{"compound": "amorphous Al2O3 with 7.2 OH per nm²", "system": "surface Al atom (bonded to 5 O, and to F of the adsorbate; 1.9 Å below the adsorbate-free surface's top heavy atom) beside intact adsorbed HfF4, coverage 0.90 per nm²", "method": "PBEsol ΔSCF on r²SCAN+rVV10 geometries", "remark": "its lab check passed, but had no case like this; one small patch, and a learned potential made the glass; the surface is metastable, as it has a lower form; its calibration, in a metal, may not carry over; a bond of the surface opens", "core-level Al 2p3/2 binding energy (from the vacuum level of the adsorbate-free surface, calibrated to one measured line) [eV]": 79.54}